According to PBEsol, a neutral Zr vacancy in ZrTi3N4 (Pm-3m) (32-atom cell, from the pure elements) has an E_form of 4.0 eV.

According to r²SCAN, a sheet of Mo3Se5Te (Cm) (2 layers) has a calculated direct gap Eg,dir of 1.254 eV.